First-principles data

With r²SCAN, we obtain for B-doped Σ11 (113)[1-10] symmetric tilt grain boundary in bcc Mo (one solute atom per 0.99 nm²) (remark: only its sign was checked against measurements) a Rice-Wang change in work of separation per solute atom, solute left in its as-cleaved position (negative if embrittling) of 0.83 eV and an areal change in separation energy caused by the solute, with no solute rearrangement to other sites on the fracture surface of 0.13 J m⁻².